First-principles data

chalcopyrite zinc silicon arsenide in I4̄2d was studied in r²SCAN (remark: without LO-TO splitting), where its top zone-centre optical mode equals 396 1/cm.